Crystal	Symmetry	Functional	Calculated VBM–CBM gap [eV]
ScTiRu6B	P4/nmm	TM	0.00